Simulation summary

- Ag2HPS4 in P1, Si substituting for P, 1 in 4: PET-OMat-S (machine-learned potential) ΔE_sub -0.75 eV